First-principles data

hybrid DFT (HSE06) predicts that a vanadium-for-gallium substitution in GaSb (with the pure elements as reservoirs) (remark: an unsure finite-size correction; a hybrid suits this metal reservoir poorly; not checked against measurements) has a defect formation energy at mid-gap of 0.72 eV, a ground-state defect charge for EF − EV = Eg/2 of 0.00 e, a formation energy at the VBM for charge state 0 of 0.72 eV and a formation energy at the VBM for charge state -1 of 1.33 eV. harmonic transition-state theory on RPBE//rev-vdW-DF2 predicts that the reaction Rh(C2H4)2(acac)* → Rh(CH3C(O)CHC(CH2)O)(C2H4)2* + H* on Rh(111) precovered with 5.7 NH per nm² (1.57 nm² cell, acac: acetylacetonate) (remark: the barrier may be far too high, as the path may not begin at the reactant's lowest pose; may be too fast, as any rise to the separated fragments isn't counted; the reactant is unbound in this method, so this means little) has a base-10 logarithm of the forward reaction rate constant in s⁻¹ at 200 °C of -18.6, a base-10 logarithm of the forward reaction rate constant in s⁻¹ at 300 °C of -13.5 and a base-10 logarithm of the forward reaction rate constant in s⁻¹ at 400 °C of -9.9. hybrid DFT (HSE06) gives O-vacancy defect near the interface between HfO2 and GaAs(110) (2.0 Å into the amorphous HfO2 from interface 1, the upper (110) face of GaAs against HfO2, at a site bonded to 3 Hf, Fermi level at the VBM of GaAs, against O2 molecules) (remark: one site in one model; not checked against measurements) a ΔEf, charge state +1 of 5.77 eV, a ΔEf, charge state 0 of 6.28 eV, a ΔEf, charge state -1 of 7.78 eV and a ΔEf, charge state -2 of 8.61 eV. rev-vdW-DF2//r²SCAN+rVV10 gives the reaction In* + 3 F* + THF(g) → In vacancy + InF3(THF)(g) at a top In atom (originally bonded to 3 O and 3 F) on fluorinated (111)-oriented slab of bixbyite In2O3 with 3.4 × 10¹⁴ fluorine atoms per cm² (1.78 nm² cell) (remark: not checked against measurements) an overall reaction energy, normalized per atom removed of 4.33 eV.